{"compound": "gallium(III) oxide", "space_group": "No. 12", "system": "temperature: 300", "experiment": "Ga2O3 (β, C2/m): thermal conductivity = 21 W/(m K)", "method": "Boltzmann equation in PET-MAD, on a structure that the potential relaxed and DFT didn't", "orientationally averaged κ_ph at T = 300 K from the BTE with MLIP force constants [W/(m K)]": 16.89, "lattice thermal conductivity along the most conductive direction at 300 K from the Boltzmann transport equation with a machine-learned potential [W/(m K)]": 21.08, "lowest principal lattice thermal conductivity (LTC) at 300 K from a phonon BTE calculation with a machine learning potential (MLP) [W/(m K)]": 12.31, "MLIP-based Boltzmann-transport lattice thermal conductivity anisotropy (highest/lowest direction) at 300 K": 1.71, "direction-averaged LTC in the isotopically pure limit at 300 K (MLP-based phonon BTE) [W/(m K)]": 17.06, "average phonon broadening relative to mode frequency at 300 K from the BTE with a machine-learning force field [%]": 1.38}
{"compound": "RbAgPS3", "space_group": "C2/m", "system": "temperature: 300", "method": "Boltzmann equation in PET-MAD, on a structure that the potential relaxed and DFT didn't", "orientationally averaged κ_ph at T = 300 K from the BTE with MLIP force constants [W/(m K)]": 0.639, "lattice thermal conductivity along the most conductive direction at 300 K from the Boltzmann transport equation with a machine-learned potential [W/(m K)]": 1.04, "lowest principal lattice thermal conductivity (LTC) at 300 K from a phonon BTE calculation with a machine learning potential (MLP) [W/(m K)]": 0.35, "MLIP-based Boltzmann-transport lattice thermal conductivity anisotropy (highest/lowest direction) at 300 K": 2.99, "direction-averaged LTC in the isotopically pure limit at 300 K (MLP-based phonon BTE) [W/(m K)]": 0.64, "average phonon broadening relative to mode frequency at 300 K from the BTE with a machine-learning force field [%]": 4.68}
{"compound": "Cu1 In1 Se4 Sn1", "space_group": "No. 82", "system": "temperature: 300", "method": "Boltzmann equation in PET-MAD, on a structure that the potential relaxed and DFT didn't", "orientationally averaged κ_ph at T = 300 K from the BTE with MLIP force constants [W/(m K)]": 4.50, "lattice thermal conductivity along the most conductive direction at 300 K from the Boltzmann transport equation with a machine-learned potential [W/(m K)]": 5.75, "lowest principal lattice thermal conductivity (LTC) at 300 K from a phonon BTE calculation with a machine learning potential (MLP) [W/(m K)]": 3.87, "MLIP-based Boltzmann-transport lattice thermal conductivity anisotropy (highest/lowest direction) at 300 K": 1.49, "direction-averaged LTC in the isotopically pure limit at 300 K (MLP-based phonon BTE) [W/(m K)]": 4.58, "average phonon broadening relative to mode frequency at 300 K from the BTE with a machine-learning force field [%]": 1.40}
{"compound": "Co1 Cu2 O5 Si1", "space_group": "No. 15", "system": "temperature: 300, grain: 50", "method": "Boltzmann equation in PET-OMat, on a structure that the potential relaxed and DFT didn't", "remark": "without scattering by spins", "orientationally averaged κ_ph at T = 300 K from the BTE with MLIP force constants [W/(m K)]": 1.27, "lattice thermal conductivity along the most conductive direction at 300 K from the Boltzmann transport equation with a machine-learned potential [W/(m K)]": 1.90, "lowest principal lattice thermal conductivity (LTC) at 300 K from a phonon BTE calculation with a machine learning potential (MLP) [W/(m K)]": 0.86, "MLIP-based Boltzmann-transport lattice thermal conductivity anisotropy (highest/lowest direction) at 300 K": 2.20, "direction-averaged LTC in the isotopically pure limit at 300 K (MLP-based phonon BTE) [W/(m K)]": 1.27, "a-axis lattice thermal conductivity at 300 K (BTE, machine-learned potential) [W/(m K)]": 1.10}
{"compound": "Ge1 O6 Sr1 Te1", "space_group": "No. 149", "system": "temperature: 300", "method": "Boltzmann equation in PET-MAD, on a structure that the potential relaxed and DFT didn't", "orientationally averaged κ_ph at T = 300 K from the BTE with MLIP force constants [W/(m K)]": 9.46, "lattice thermal conductivity along the most conductive direction at 300 K from the Boltzmann transport equation with a machine-learned potential [W/(m K)]": 11.47, "lowest principal lattice thermal conductivity (LTC) at 300 K from a phonon BTE calculation with a machine learning potential (MLP) [W/(m K)]": 5.46, "MLIP-based Boltzmann-transport lattice thermal conductivity anisotropy (highest/lowest direction) at 300 K": 2.10, "direction-averaged LTC in the isotopically pure limit at 300 K (MLP-based phonon BTE) [W/(m K)]": 9.64, "average phonon broadening relative to mode frequency at 300 K from the BTE with a machine-learning force field [%]": 1.10}
{"compound": "Mg1 O3 Sn2", "space_group": "No. 62", "system": "temperature: 300", "method": "Boltzmann equation in PET-MAD, on a structure that the potential relaxed and DFT didn't", "orientationally averaged κ_ph at T = 300 K from the BTE with MLIP force constants [W/(m K)]": 3.60, "lattice thermal conductivity along the most conductive direction at 300 K from the Boltzmann transport equation with a machine-learned potential [W/(m K)]": 5.05, "lowest principal lattice thermal conductivity (LTC) at 300 K from a phonon BTE calculation with a machine learning potential (MLP) [W/(m K)]": 2.63, "MLIP-based Boltzmann-transport lattice thermal conductivity anisotropy (highest/lowest direction) at 300 K": 1.92, "direction-averaged LTC in the isotopically pure limit at 300 K (MLP-based phonon BTE) [W/(m K)]": 3.65, "average phonon broadening relative to mode frequency at 300 K from the BTE with a machine-learning force field [%]": 2.91}
{"compound": "Ge1 Mg1 O6 Te1", "space_group": "No. 149", "system": "temperature: 300", "method": "Boltzmann equation in PET-MAD, on a structure that the potential relaxed and DFT didn't", "orientationally averaged κ_ph at T = 300 K from the BTE with MLIP force constants [W/(m K)]": 12.38, "lattice thermal conductivity along the most conductive direction at 300 K from the Boltzmann transport equation with a machine-learned potential [W/(m K)]": 15.23, "lowest principal lattice thermal conductivity (LTC) at 300 K from a phonon BTE calculation with a machine learning potential (MLP) [W/(m K)]": 6.70, "MLIP-based Boltzmann-transport lattice thermal conductivity anisotropy (highest/lowest direction) at 300 K": 2.27, "direction-averaged LTC in the isotopically pure limit at 300 K (MLP-based phonon BTE) [W/(m K)]": 12.72, "average phonon broadening relative to mode frequency at 300 K from the BTE with a machine-learning force field [%]": 1.23}
{"compound": "Na2 Ni7 O14", "space_group": "No. 2", "system": "temperature: 300", "method": "Boltzmann equation in PET-OMat, on a structure that the potential relaxed and DFT didn't", "remark": "without scattering by spins", "orientationally averaged κ_ph at T = 300 K from the BTE with MLIP force constants [W/(m K)]": 3.79, "lattice thermal conductivity along the most conductive direction at 300 K from the Boltzmann transport equation with a machine-learned potential [W/(m K)]": 7.02, "lowest principal lattice thermal conductivity (LTC) at 300 K from a phonon BTE calculation with a machine learning potential (MLP) [W/(m K)]": 0.73, "MLIP-based Boltzmann-transport lattice thermal conductivity anisotropy (highest/lowest direction) at 300 K": 9.58, "direction-averaged LTC in the isotopically pure limit at 300 K (MLP-based phonon BTE) [W/(m K)]": 3.82, "a-axis lattice thermal conductivity at 300 K (BTE, machine-learned potential) [W/(m K)]": 6.19}
{"compound": "Ga1 La1 O5 Ti1", "space_group": "No. 55", "system": "temperature: 300", "method": "Boltzmann equation in PET-MAD, on a structure that the potential relaxed and DFT didn't", "orientationally averaged κ_ph at T = 300 K from the BTE with MLIP force constants [W/(m K)]": 5.94, "lattice thermal conductivity along the most conductive direction at 300 K from the Boltzmann transport equation with a machine-learned potential [W/(m K)]": 6.22, "lowest principal lattice thermal conductivity (LTC) at 300 K from a phonon BTE calculation with a machine learning potential (MLP) [W/(m K)]": 5.61, "MLIP-based Boltzmann-transport lattice thermal conductivity anisotropy (highest/lowest direction) at 300 K": 1.11, "direction-averaged LTC in the isotopically pure limit at 300 K (MLP-based phonon BTE) [W/(m K)]": 5.95, "average phonon broadening relative to mode frequency at 300 K from the BTE with a machine-learning force field [%]": 2.03}
{"compound": "Na2Mg2Si5O13", "space_group": "C2/m", "system": "temperature: 300", "method": "Boltzmann equation in PET-MAD, on a structure that the potential relaxed and DFT didn't", "orientationally averaged κ_ph at T = 300 K from the BTE with MLIP force constants [W/(m K)]": 1.73, "lattice thermal conductivity along the most conductive direction at 300 K from the Boltzmann transport equation with a machine-learned potential [W/(m K)]": 1.94, "lowest principal lattice thermal conductivity (LTC) at 300 K from a phonon BTE calculation with a machine learning potential (MLP) [W/(m K)]": 1.32, "MLIP-based Boltzmann-transport lattice thermal conductivity anisotropy (highest/lowest direction) at 300 K": 1.47, "direction-averaged LTC in the isotopically pure limit at 300 K (MLP-based phonon BTE) [W/(m K)]": 1.74, "average phonon broadening relative to mode frequency at 300 K from the BTE with a machine-learning force field [%]": 4.10}
{"compound": "Er1 Rb1 Se3 Zn1", "space_group": "No. 63", "system": "temperature: 300", "method": "Boltzmann equation in PET-OMat, on a structure that the potential relaxed and DFT didn't", "orientationally averaged κ_ph at T = 300 K from the BTE with MLIP force constants [W/(m K)]": 0.99, "lattice thermal conductivity along the most conductive direction at 300 K from the Boltzmann transport equation with a machine-learned potential [W/(m K)]": 1.66, "lowest principal lattice thermal conductivity (LTC) at 300 K from a phonon BTE calculation with a machine learning potential (MLP) [W/(m K)]": 0.33, "MLIP-based Boltzmann-transport lattice thermal conductivity anisotropy (highest/lowest direction) at 300 K": 4.99, "direction-averaged LTC in the isotopically pure limit at 300 K (MLP-based phonon BTE) [W/(m K)]": 1.00, "average phonon broadening relative to mode frequency at 300 K from the BTE with a machine-learning force field [%]": 3.47}
{"compound": "Cu1 Ga1 Hg2 S4", "space_group": "No. 82", "system": "temperature: 300", "method": "Boltzmann equation in PET-MAD, on a structure that the potential relaxed and DFT didn't", "orientationally averaged κ_ph at T = 300 K from the BTE with MLIP force constants [W/(m K)]": 0.71, "lattice thermal conductivity along the most conductive direction at 300 K from the Boltzmann transport equation with a machine-learned potential [W/(m K)]": 0.73, "lowest principal lattice thermal conductivity (LTC) at 300 K from a phonon BTE calculation with a machine learning potential (MLP) [W/(m K)]": 0.66, "MLIP-based Boltzmann-transport lattice thermal conductivity anisotropy (highest/lowest direction) at 300 K": 1.11, "direction-averaged LTC in the isotopically pure limit at 300 K (MLP-based phonon BTE) [W/(m K)]": 0.71, "average phonon broadening relative to mode frequency at 300 K from the BTE with a machine-learning force field [%]": 5.35}